First-principles data

formula, case, theory, "Cu 2p3/2 BE (vs. EF, one-point calibration to experiment) [eV]", ΔEB(Cu 2p3/2) relative to the substrate line [eV]
bare (111)-oriented copper surface, "surface Cu atom (bonded to 9 Cu, and to O of the adsorbate; level with the adsorbate-free surface's top heavy atom; one of 3 alike) beside intact adsorbed SO2, adsorbed at a surface density of 1.14 × 10¹⁴ per cm²", PBEsol ΔSCF on r²SCAN+rVV10 geometries, 932.51, -0.30